Simulation summary

According to r2SCAN, interstitial C solute at the Σ33 (-2 -13 5)/(-3 -3 2) asymmetric grain boundary of bcc Mo, θ = 33.6° (ML-potential energy ranking 56 of 76 (1 = lowest energy), solute loading 0.72 atoms per nm²) has a shortest C-Mo distance of 1.97 Å, a Bader charge of the C solute of -1.46 e and a Voronoi volume of the C solute of 10.7 Å³.